DFT results

Q: What does PBEsol give for a rhenium-on-aluminum substitution (Re_{Al}) in alpha-Al2O3 (charge state +1, 3 unpaired electrons)?
A: The distance from Re to O (the 3 nearest O) is 1.98 Å, the stretching force constant between Re and O (the 3 nearest O) is 15.6 eV/Å², the distance from Re to O (the 4th to 6th nearest O) is 2.03 Å and the stretching force constant between Re and O (the 4th to 6th nearest O) is 11.8 eV/Å².